- Co1 F6 Ni1 Sn1 in P312, no. 149: r2SCAN+U abs(m_spin) on Ni (SOC) 1.75 μ_B, abs(m_spin) on Co (SOC) 2.64 μ_B
- SrMnPtO6 in P312: DFT-r2SCAN abs(m_spin) on Mn (SOC) 2.28 μ_B, abs(m_spin) on Pt (SOC) 0.45 μ_B
- Ca1 Cl6 K1 Pu1 in P-31c, no. 163: r2SCAN+U abs(m_spin) on Pu (SOC) 4.56 μ_B, total ms (with SOC) 4.86 μB per formula unit
- F5 Na1 Pa1 in C2/c, no. 15: DFT-r2SCAN abs(m_spin) on Pa (SOC) 0.71 μ_B
- Bi2 Ni1 O6 Ti1 in R3, no. 146: r2SCAN+U abs(m_spin) on Ni (SOC) 1.69 μ_B
- Ba6AgSe2I3 in C2/m: r2SCAN+rVV10 abs(m_spin) on Ag (SOC) 0.22 μ_B
- At1 Ba1 Mn1 O2 in Cmcm, no. 63: r2SCAN+U+rVV10 abs(m_spin) on Mn (SOC) 3.23 μ_B
- Ba2 O4 Pa1 in Pbam, no. 55: DFT-r2SCAN abs(m_spin) on Pa (SOC) 0.20 μ_B, total ms (with SOC) 0.98 μB per formula unit
- In1 Mn1 Pt2 in I4/mmm, no. 139: DFT-r2SCAN abs(m_spin) on Pt (SOC) 0.16 μ_B, abs(m_spin) on Mn (SOC) 4.11 μ_B, total ms (with SOC) 4.41 μB per formula unit
- Cs3 La1 Np2 Te6 in C2/m, no. 12: r2SCAN+rVV10 abs(m_spin) on Np (SOC) 3.72 μ_B
- Ba2 O6 Se1 Yb1 in Fm-3m, no. 225: DFT-r2SCAN abs(m_spin) on Yb (SOC) 0.66 μ_B
- F12 Pb1 Rb2 Rh3 in R-3m, no. 166: DFT-r2SCAN abs(m_spin) on Rh (SOC) 0.25 μ_B, total ms (with SOC) 1.01 μB per formula unit